Calculated properties

thermal atomic layer deposition of ruthenium on Ru(10-15) from ruthenium acetylacetonate (Ru(acac)3) and Si2H6, doses: 10 Pa for 2 s then 100 Pa for 10 s, with 5 s purges, acac: acetylacetonate by a mean-field microkinetic model on RPBE//rev-vdW-DF2 (worse than guessing on published processes) (remark: this model missed its lab check; every site acts as a step edge in the model; the precursor already loosens a ligand as it lands; the model has no sink for the precursor's carbon, so any that stays limits growth; saturation is unsure, as dense layers rebuild the surface; no growth of Ru, with solid Ru2Si3 favoured; that may be false, as this functional puts deposition too far uphill) → net areal density of Ru atoms added per cycle at 100 °C 0.00 atoms/nm², net areal density of Ru atoms added per cycle at 200 °C 0.00 atoms/nm², net areal density of Ru atoms added per cycle at 300 °C 0.00 atoms/nm², net areal density of Ru atoms added per cycle at 400 °C 0.00 atoms/nm²